Sr3Ta2O7 in I4/mmm, tetragonal; r²SCAN; unit-cell edge length a 4.015 Å; c-axis length 20.75 Å
epsilon-FeSi-type NiSi, Bi on the Ni site, site fraction 1/16; r²SCAN; unit-cell edge length a 4.656 Å; average nearest-neighbor distance at the 7-coordinate dopant site 2.831 Å; volumetric strain based on volume per atom 10.11 %
FeSi in Pm-3m, Ta substituting for Fe, 1 in 16; r²SCAN; unit-cell edge length a 2.762 Å; average nearest-neighbor distance at the 8-coordinate dopant site 2.480 Å; volumetric strain based on volume per atom 3.900 %
Ba3Ag8 in Immm, orthorhombic; r²SCAN; unit-cell edge length a 4.528 Å; b 4.743 Å; c-axis length 28.44 Å
MnFeCo2Ni4 in P4mm, tetragonal; r²SCAN; unit-cell edge length a 3.493 Å; c-axis length 7.271 Å
BaSb3 in C2/m, monoclinic; r²SCAN; unit-cell edge length a 10.92 Å; b 8.648 Å; c-axis length 6.567 Å
NbSn2S3Se3 in P3m1, trigonal, Cl on the Se site (site 1 of 3), site fraction 1/12; r2SCAN+D3(BJ); unit-cell edge length a 3.651 Å; c-axis length 18.22 Å; average nearest-neighbor distance at the 3-coordinate dopant site 2.759 Å; volumetric strain based on volume per atom 1.028 %
RuO2 in P42/mnm, P substituting for Ru, 6.25% P; r²SCAN; unit-cell edge length a 4.465 Å; c-axis length 3.073 Å; average nearest-neighbor distance at the 6-coordinate dopant site 1.748 Å; volumetric strain based on volume per atom -1.764 %
Ti3Ir2In3 in P-62m, hexagonal; r²SCAN; unit-cell edge length a 7.339 Å; c-axis length 3.029 Å; density ρ 10.26 g/cc; average nearest-neighbor distance 2.748 Å; shortest interatomic distance 2.671 Å
Ta4AlC3 MAX phase, Cl on the C site (site 1 of 2), 4.17% Cl substitution; r²SCAN; unit-cell edge length a 3.144 Å; c-axis length 24.25 Å; average nearest-neighbor distance at the 6-coordinate dopant site 2.508 Å; volumetric strain based on volume per atom 1.630 %
Ta11CdS24 in P-62m; r2SCAN+D3(BJ); unit-cell edge length a 5.846 Å; c-axis length 23.82 Å
Nb5Si3 in Fmmm, orthorhombic, vanadium on the Nb site (4-fold site), site fraction 1/20; r²SCAN; unit-cell edge length a 9.261 Å; b 9.263 Å; c-axis length 11.89 Å; average nearest-neighbor distance at the 4-coordinate dopant site 2.515 Å; volumetric strain based on volume per atom -1.018 %
Hf2Ti2CN3 in P4/mmm, tetragonal, O on the C site, site fraction 1/4; r²SCAN; unit-cell edge length a 4.420 Å; c-axis length 4.421 Å; average nearest-neighbor distance at the 6-coordinate dopant site 2.322 Å; volumetric strain based on volume per atom 0.034 %
Fe3O4 in Amm2, orthorhombic, Bi on the Fe site (site 1 of 2), site fraction 1/18; r²SCAN; unit-cell edge length a 9.904 Å; b 2.847 Å; c-axis length 9.877 Å; average nearest-neighbor distance at the 6-coordinate dopant site 2.330 Å; volumetric strain based on volume per atom 3.532 %
rock salt TiN, Si on the Ti site, site fraction 1/27; r²SCAN; unit-cell edge length a 4.224 Å; average nearest-neighbor distance at the 6-coordinate dopant site 1.948 Å; volumetric strain based on volume per atom -0.635 %
KIrS2 in R3m, Se substituting for S (site 1 of 2), 1 in 14; r²SCAN; unit-cell edge length a 3.704 Å; c-axis length 20.59 Å; average nearest-neighbor distance at the 3-coordinate dopant site 2.494 Å; volumetric strain based on volume per atom 1.061 %